Computed values

We ran DFT-PBEsol on a lone W adatom on 3% biaxially compressed Ti(0001) (remark: functionals disagree on its spin; the clean slab's structure differs between functionals) and found that its shortest distance to an Ti atom at the transition state of the lowest-barrier hop is 2.29 Å, its vertical distance above the clean surface's outermost atom at the saddle of the minimum-barrier hop is 1.25 Å and its absolute value of the Hirshfeld-projected spin moment on the adatom, easiest-hop TS is 0.00 Bohr magnetons. We ran DFT-PBEsol on a single Ru adatom on two layers of pseudomorphic Ti on Ta(110) (remark: the program warned about an electronic state; the added element's arrangement is assumed) and found that its shortest distance to an Ti atom at the transition state of the lowest-barrier hop is 2.23 Å, its vertical distance above the clean surface's outermost atom at the saddle of the minimum-barrier hop is 1.60 Å and its absolute value of the Hirshfeld-projected spin moment on the adatom, easiest-hop TS is 0.00 Bohr magnetons.